Computed values

CsRbMgCrH6 in P3m1, no. 156 was studied in SCAN+rVV10, where its volume equals 16.3 Å³/atom.
N substituting for O in cubic perovskite BaNbO3 in Pm-3m (1 in 24) was studied in MACE-MPA-0 (machine-learned potential), where its substitution energy equals 2.75 eV.
A neutral niobium-on-aluminum antisite defect (site 1 of 3) in Nb2MoAl3N6 in P3m1, no. 156 (48-atom cell, from the pure elements) was studied in GGA-PBEsol, where its formation energy E_f equals 0.59 eV.
Within PBEsol+DMFT, a chlorine dopant on a carbon site (site 3 of 4) in Ta5Nb2C7 in R-3m, no. 166 (14.3% Cl) is found to have a largest long-lived d-shell local moment in the paramagnetic state of 0.066 μ_B and a largest instantaneous d-shell moment m_inst of 1.658 μ_B.
V3Mn2Al2 in R-3m, no. 166 was studied in PBEsol+DMFT, where its largest long-lived d-shell local moment in the paramagnetic state equals 0.952 μ_B and its largest instantaneous d-shell moment m_inst equals 2.245 μ_B.
Within r²SCAN, neutral interstitial calcium in Ca5P3H in P6_3/mcm, no. 193 (36-atom cell, from the pure elements) is found to have a formation energy E_f of 3.09 eV.
YCoGe2 in Cmcm, no. 63 was studied in GGA-PBEsol, where its volume equals 17.2 Å³/atom.
The (010) face of R-niobia (5.7 Å film) was studied in GGA-PBEsol, where its γ_surf equals 0.68 J m⁻².
Within PBEsol+DMFT, LiSr3Ru2O9 in P-3, no. 147 is found to have a largest long-lived d-shell local moment in the paramagnetic state of 1.258 μ_B and a largest instantaneous d-shell moment m_inst of 2.037 μ_B.
Within PBEsol+SOC, TiAgIn in C2/m, no. 12 is found to have a mean density of states in a window of roughly ±0.2 eV centred on EF of 0.766 states/eV per atom, a maximum site-projected spin moment of 0.437 μ_B and a largest orbital moment magnitude on any atom of 0.009 μ_B.
The (100) face of CdHg2STe2 in Imm2, no. 44 (4.5 Å film) was studied in rev-vdW-DF2, where its calculated bandgap energy equals 0.90 eV.
Within r²SCAN, Cs2NiPo2 in Immm is found to have an electron effective mass m* of 0.66 m₀.
The (110) face of In3As2Sb in Cmc2_1, no. 36 (8.6 Å film) was studied in r²SCAN+SOC (remark: doubtful: it includes the strain energy of another functional's geometry), where its γ_surf equals 0.44 J m⁻².
Within MS0, the (0001) face of Cs2TaBr6 in P-3m1, no. 164 (12.5 Å film) is found to have a γ_surf of 0.04 J m⁻².
Within WC, a chromium dopant on a silver site (site 2 of 2) in Ag3PSe4 in Pmn2_1, no. 31 (1 in 12) (remark: doubtful: it includes the strain energy of another functional's geometry) is found to have a substitution energy of 0.49 eV.
ordered Sr0.5Ca0.5S in I4_1/amd, no. 141 was studied in GGA-PBEsol, where its elastic stiffness constant C33 equals 132.1 GPa, its elastic stiffness constant C44 equals 29.14 GPa, its highest Γ-point phonon frequency of the simulation cell equals 240.4 cm⁻¹, its ν_VRH equals 0.231, its polycrystalline longitudinal sound velocity equals 5.749 km/s and its polycrystalline shear wave velocity equals 3.402 km/s.
The (110) face of Ti3IrO in Cmcm, no. 63 (11.4 Å film) was studied in GGA-PBEsol, where its mean density of states in a window of roughly ±0.4 eV centred on EF equals 0.865 states/eV per atom.
Within r²SCAN, a nitrogen dopant on a sulfur site (site 2 of 3) in a sheet of ordered SnS1.2Se0.8 (1 in 12) (remark: doubtful) is found to have an ionization energy of 6.42 eV.
The (100) surface of Ta5Ru in C2/m (9.7 Å film) was studied in GGA-PBEsol, where its mean density of states in a window of roughly ±0.2 eV centred on EF equals 1.053 states/eV per atom.
SrMgZn2F8 in Cmmm was studied in WC (remark: doubtful), where its orientationally averaged effective hole mass (harmonic average) equals 2.277 m₀.
Zn substituting for Pd in Ca4PdAg in P4/mcc (1 in 4) was studied in GGA-PBEsol, where its mean density of states in a window of roughly ±0.4 eV centred on EF equals 0.730 states/eV per atom.
Nb substituting for V in CsVN2 in Fd-3m (1 in 8) was studied in r²SCAN, where its calculated largest Eg near the Fermi energy equals 0.849 eV and its calculated E_gap (HOMO-LUMO) equals 0.849 eV.
Within HSE, Zr4CoIrPt2Cu4Al4 in I-42m, no. 121 is found to have a mean density of states in a window of roughly ±0.4 eV centred on EF of 0.426 states/eV per atom.
Within DD-r²SCANH, a niobium dopant on a tantalum site in Sr2ScTaO6 in C2/m, no. 12 (1 in 4) is found to have a calculated largest Eg near the Fermi energy of 5.754 eV and a calculated E_gap (HOMO-LUMO) of 5.754 eV.